DFT results

Formula  System  Method  Remark  Energy of the transition state relative to the gas-phase reactant [eV]
SiH(CH3)3* dissociating to Si(CH3)3* + H* on Ir(111) at 2.5 Me-amd/nm²  1.61 nm² cell, Me-amd: N,N'-dimethylacetamidinate  RPBE//rev-vdW-DF2  the path may rise further; only an estimate, as no saddle converged  0.55
reaction Rh(acac)(cod)* → Rh(CH3C(O)CHC(CH2)O)(cod)* + H* on Rh(111) precovered with 5.7 CO per nm²  1.57 nm² cell, acac: acetylacetonate, cod: 1,5-cyclooctadiene  rev-vdW-DF2  this method missed its lab check on clean surfaces' barriers; any barrier to entering the layer is left out  -2.41